First-principles data

r2SCAN+rVV10 predicts that the band of the O-H stretch of hydrogen-bonded OH bonded to Si (the lower in wavenumber of 2 such; one mode per cell) at the reacting site after the step O-SiH3* + H2O → O-SiH2(OH)* + H2 (earlier: SiH3(NiPr2) binds at O-H and loses NiPr2 as HNiPr2) on α-cristobalite SiO2(101) with 4.9 single silanols per nm² (1.6 nm² cell) (remark: not checked against measurements; the product may have lower forms) has an infrared intensity I⊥ (per cell, field perpendicular to the surface plane) of 120 km/mol.

rev-vdW-DF2 gives the band of the twist of SiH2 bonded to two Si (mixed with the rock of SiH3 bonded to Si; one mode per cell) at the reacting site after the step Si2H6(g) → Si2H5* + H* (at two bonded surface atoms (bare Si and bare Si)) on H-terminated Si(110) (apart from the reaction site) (1.3 nm² cell) (remark: not checked against measurements; the product may have lower forms) an infrared intensity I⊥ (per cell, field perpendicular to the surface plane) of 2.5 km/mol.